Calculated properties

We ran B3LYP-D4/C-PCM with 12 explicit outer waters on [BF(OH)2(H2O)] in water (tetrahedral configuration, multiplicity 1) and found that its mean length of the B–F bonds is 1.418 angstrom, its B–O(H) bond length (avg.) is 1.439 angstrom, its average boron–water bond length is 1.564 angstrom, its total number of HBs donated to the outer solvating waters is 4 and its count of accepted hydrogen bonds from outer-sphere water is 2.